With r2SCAN+rVV10//rev-vdW-DF2, we obtain for the decomposition of adsorbed MoOCl4 to adsorbed MoCl4 and adsorbed O on silicon-terminated Mo3Si(110) with 8.9 preadsorbed silicon atoms per square nanometer (periodic surface cell of 1.35 square nanometres) (remark: the same calculation in rev-vdW-DF2 missed its lab check on clean surfaces' barriers; the surface itself rearranges; only an estimate, as no saddle converged; it binds differently on the clean surface) a TS energy shift, covered minus clean surface, gas-referenced of 1.91 eV. With optB88-vdW//rev-vdW-DF2, we obtain for the reaction RuCp2* → Ru(Cp)* + (Cp)* on Al-terminated RuAl(100) precovered with 16.1 H per nm² (periodic surface cell of 1.61 square nanometres) (remark: the same calculation in rev-vdW-DF2 missed its lab check on clean surfaces' barriers; the saddle is mainly another motion than the bond's breaking; it binds differently on the clean surface; the clean surface's value is doubtful) a TS energy shift, covered minus clean surface, gas-referenced of -1.59 eV. With rev-vdW-DF2, we obtain for the reaction Ti(N(CH3)2)3(Cp)* → Ti(cyclo[CCHCHCHCH])(N(CH3)2)3* + H* on Si-terminated C54-TiSi2(111) precovered with 8.8 Si per nm² (periodic surface cell of 1.82 square nanometres) (remark: this method missed its lab check on clean surfaces' barriers; the search may have missed a lower arrangement of the layer; the barrier may be too low, as DFT didn't follow the whole path; the clean surface was searched harder than the layer) a TS energy shift, covered minus clean surface, gas-referenced of -0.16 eV. Calculations on the reaction CH3OH* → CH3* + OH* on Mo(321) precovered with 1.8 acac per nm² (1.67 nm² cell, acac: acetylacetonate) with RPBE//rev-vdW-DF2 (remark: the layer has a lower arrangement that the search missed; the program warned about an electronic state; the clean surface's cell may differ in width) yield a TS energy shift, covered minus clean surface, gas-referenced of 0.12 eV. With RPBE//rev-vdW-DF2, we obtain for the reaction Pt(CH3)3(Cp)* → Pt(CH2)(CH3)2(Cp)* + H* on Si-terminated PtSi(011) (axes b < a < c) precovered with 3.8 N(CH3)2 per nm² (periodic surface cell of 1.58 square nanometres) (remark: it binds differently on the clean surface) a TS energy shift, covered minus clean surface, gas-referenced of 1.05 eV. With optB88-vdW//rev-vdW-DF2, we obtain for surface Co(CO)4 splitting into Co(CO)3 and CO, all adsorbed, on Co/Si-terminated CoSi(100) precovered with 6.8 Cl per nm² (periodic surface cell of 1.17 square nanometres) (remark: the same calculation in rev-vdW-DF2 missed its lab check on clean surfaces' barriers; the surface itself rearranges; the layer rearranges into a higher form than its reference, and a lower one may exist; the clean surface's value is doubtful) a TS energy shift, covered minus clean surface, gas-referenced of 0.93 eV. With rev-vdW-DF2, we obtain for the reaction CH3CH2I* → C2H5* + I* on Ru(0001) precovered with 1.3 hfac per nm² (1.59 nm² cell, hfac: hexafluoroacetylacetonate) (remark: this method missed its lab check on clean surfaces' barriers; the clean surface's cell may differ in width; further bonds break past the saddle) a TS energy shift, covered minus clean surface, gas-referenced of -0.16 eV. With rev-vdW-DF2, we obtain for the reaction CuI* + H* → Cu* + HI* on Al-terminated θ-CuAl2(001) precovered with 19.2 H per nm² (periodic surface cell of 1.46 square nanometres) (remark: this method missed its lab check on clean surfaces' barriers; the layer rearranges into a higher form than its reference, and a lower one may exist; the path's real top is probably higher; only an estimate, as no saddle converged; the clean surface's value is doubtful) a TS energy shift, covered minus clean surface, gas-referenced of -0.20 eV. With rev-vdW-DF2, we obtain for the reaction ScCp2Cl* → ScCp2* + Cl* on Al/Sc-terminated Al3Sc(111) precovered with 3.4 CH3CH(CH2)CH3 per nm² (periodic surface cell of 2.03 square nanometres) (remark: this method missed its lab check on clean surfaces' barriers; the barrier may be too high, as the path starts above the reactants' lowest state; it binds differently on the clean surface) a TS energy shift, covered minus clean surface, gas-referenced of 2.15 eV. Calculations on the reaction TiCpCl3* → Ti(cyclo[CCHCHCHCH])Cl3* + H* on Al-terminated γ-TiAl(110) precovered with 7.3 Cl per nm² (1.37 nm² cell) with r2SCAN+rVV10//rev-vdW-DF2 (remark: the same calculation in rev-vdW-DF2 missed its lab check on clean surfaces' barriers; the surface itself rearranges; the energy of spin polarization is rev-vdW-DF2's; counts from the reactant's rearranged layer; the top may be too high, as its layer is in a higher form than the reactant's; the search may have missed a lower arrangement of the layer; may include a further rebuilding of the surface; the layer is metastable; the slab's lower magnetic state isn't used) yield a TS energy shift, covered minus clean surface, gas-referenced of 0.04 eV. Calculations on the reaction Rh(EtCp)(chd)* → Rh(EtCp)* + chd* on Rh(111) precovered with 10.2 H per nm² (1.57 nm² cell, chd: 1,3-cyclohexadiene) with optB88-vdW//rev-vdW-DF2 (remark: the same calculation in rev-vdW-DF2 missed its lab check on clean surfaces' barriers; DFT didn't follow the whole path; it binds differently on the clean surface) yield a TS energy shift, covered minus clean surface, gas-referenced of 0.42 eV. With r2SCAN+rVV10//rev-vdW-DF2, we obtain for Si2H6* + Br* → SiH3SiH2* + HBr* at the Si-terminated (10-12) facet of NbSi2 with 6.5 Br per nm² already preadsorbed (periodic surface cell of 1.53 square nanometres) (remark: the same calculation in rev-vdW-DF2 missed its lab check on clean surfaces' barriers; the barrier may be too high, as the path starts above the reactants' lowest state; the surface itself rearranges; the layer rearranges into a higher form than its reference, and a lower one may exist; it binds differently on the clean surface; the clean surface's value is doubtful) a TS energy shift, covered minus clean surface, gas-referenced of 2.21 eV. With r2SCAN+rVV10//rev-vdW-DF2, we obtain for the reaction Ir(MeCp)(cod)* → Ir(cod)* + (MeCp)* on Ir(111) precovered with 5.0 O per nm² (1.61 nm² cell, cod: 1,5-cyclooctadiene) (remark: the same calculation in rev-vdW-DF2 missed its lab check on clean surfaces' barriers; the barrier may be too high, as the path starts above the reactants' lowest state; the saddle is mainly another motion than the bond's breaking; the clean surface's value is doubtful) a TS energy shift, covered minus clean surface, gas-referenced of -0.13 eV. Calculations on the reaction H2* → 2 H* on Si-terminated NiSi2(111) precovered with 13.0 Ni per nm² (periodic surface cell of 1.15 square nanometres) with RPBE//rev-vdW-DF2 (remark: it binds differently on the clean surface) yield a TS energy shift, covered minus clean surface, gas-referenced of -0.71 eV. With r2SCAN+rVV10//rev-vdW-DF2, we obtain for the elementary step SiH3Cl* → SiH3* + Cl* on the Si termination of tetragonal WSi2(112) at 12.9 nm⁻² O precoverage (periodic surface cell of 1.24 square nanometres) (remark: the same calculation in rev-vdW-DF2 missed its lab check on clean surfaces' barriers; the surface itself rearranges; may include a further rebuilding of the surface; it binds differently on the clean surface) a TS energy shift, covered minus clean surface, gas-referenced of 1.15 eV. With RPBE//rev-vdW-DF2, we obtain for CoCl2* → CoCl* + Cl* on Al-precovered Al/Co-terminated CoAl(110) (14.3 Al/nm²) (periodic surface cell of 0.91 square nanometres) (remark: the clean surface's value is doubtful) a TS energy shift, covered minus clean surface, gas-referenced of -1.43 eV. Calculations on the reaction Ni(EtCp)2* → Ni(cyclo[C(CHCH3)CHCHCHCH])(EtCp)* + H* on Ni/Si-terminated NiSi(111) precovered with 2.6 N(CH3)2 per nm² (periodic surface cell of 1.54 square nanometres) with RPBE//rev-vdW-DF2 yield a TS energy shift, covered minus clean surface, gas-referenced of 1.50 eV. Calculations on the elementary step CH3CHCH2* → CH2CHCH2* + H* on RhAl(110) (Al/Rh termination, Al(CH3) precoverage 5.9 nm⁻²) (periodic surface cell of 1.01 square nanometres) with rev-vdW-DF2 (remark: this method missed its lab check on clean surfaces' barriers; the layer rearranges into a higher form than its reference, and a lower one may exist; it binds differently on the clean surface) yield a TS energy shift, covered minus clean surface, gas-referenced of 2.69 eV. With rev-vdW-DF2, we obtain for the reaction Ni(dmap)2* → Ni(dmap)* + dmap* on Al/Ni-terminated NiAl(110) precovered with 1.8 dmap per nm² (1.64 nm² cell, dmap: 1-dimethylamino-2-propoxide) (remark: this method missed its lab check on clean surfaces' barriers; the layer rearranges into a higher form than its reference, and a lower one may exist; the search may have missed a lower arrangement of the layer; the clean surface was searched harder than the layer; DFT didn't follow the whole path; it binds differently on the clean surface; the clean surface's value is doubtful) a TS energy shift, covered minus clean surface, gas-referenced of 1.55 eV. Calculations on SiH2Cl2(ads) → SiHCl2(ads) + H(ads) on RhSi(011) (MnP structure, b < a < c), Si termination, Si precoverage 12.6 nm⁻² (periodic surface cell of 1.58 square nanometres) with RPBE//rev-vdW-DF2 (remark: the search may have missed a lower arrangement of the layer; it binds differently on the clean surface) yield a TS energy shift, covered minus clean surface, gas-referenced of 0.58 eV.